DFT results

Task: estimate the r²SCAN+rVV10 result for a film of I4/mmm In (101) on R3m MoS2 (0001).
Answer: shortest film–substrate distance 3.02 Å and dipole potential step across the interface -0.766 eV

Q: What does r²SCAN+rVV10 give for a film of Fm-3m Ac (100) on Fm-3m BaO (100)?
A: The shortest film–substrate distance is 2.46 Å and the dipole potential step across the interface is 1.85 eV.